At the GGA-PBEsol level, the (11-20) face of HfZrCO (R3m) (8.1 Å film) shows a density of states within about 0.2 eV of the Fermi level of 0.522 states/eV per atom.
According to GGA-PBE, the (010) face of VTaNbC3 (Imm2) (4.4 Å film) has a work function of 3.50 eV.